| Compound | Case | Theory | Remark | Result |
|---|---|---|---|---|
| polar orthorhombic (Pca21) ZrO2 with Y on 3.12% of the cation sites, Gd on 3.12% of the cation sites and compensating vacancies on 1.56% of the O sites | stress-free, one quasi-random Zr30YGdO63 cell, single domain, axis 1 the long one and 3 along the polarization as counted from fluorite | PBEsol | not checked against measurements | piezoelectric stress constant e33 -1.46 C/m2; piezoelectric stress constant e31 -1.19 C/m2; piezoelectric stress constant e32 -1.70 C/m2; piezoelectric stress constant e15 -0.19 C/m2; piezoelectric stress constant e24 0.74 C/m2 |
| polar orthorhombic (Pca21) Hf0.5Zr0.5O2 with Tm on 6.25% of the cation sites and compensating vacancies on 1.56% of the O sites | stress-free, one quasi-random Hf15Zr15Tm2O63 cell, single domain, axis 1 the long one and 3 along the polarization as counted from fluorite | HSE06 | not checked against measurements | piezoelectric stress constant e33 -1.17 C/m2; piezoelectric stress constant e31 -1.57 C/m2; piezoelectric stress constant e32 -1.45 C/m2; piezoelectric stress constant e15 -0.25 C/m2; piezoelectric stress constant e24 0.57 C/m2 |
| polar orthorhombic (Pca21) HfO2 with La on 6.25% of the cation sites and V on 6.25% of the cation sites | stress-free, one quasi-random Hf28La2V2O64 cell, single domain, axis 1 the long one and 3 along the polarization as counted from fluorite | r2SCAN | not checked against measurements; functionals disagree widely | piezoelectric stress constant e33 -0.82 C/m2 |
| polar orthorhombic (Pca21) Hf0.5Zr0.5O2 with Ba on 6.25% of the cation sites and Nb on 12.5% of the cation sites | stress-free, one quasi-random Hf13Zr13Nb4Ba2O64 cell, single domain, axis 1 the long one and 3 along the polarization as counted from fluorite | PBEsol | not checked against measurements | piezoelectric stress constant e33 -1.52 C/m2; piezoelectric stress constant e31 -2.29 C/m2; piezoelectric stress constant e32 -2.23 C/m2; piezoelectric stress constant e15 -0.33 C/m2; piezoelectric stress constant e24 0.67 C/m2 |